Simulation summary

formula  space group  theory  density [g/cm³]  cohesive energy [eV/atom]  states at Fermi level [per eV per atom]
CoScSi  P4/nmm, tetragonal  r2SCAN meta-GGA  4.85  5.22  0.516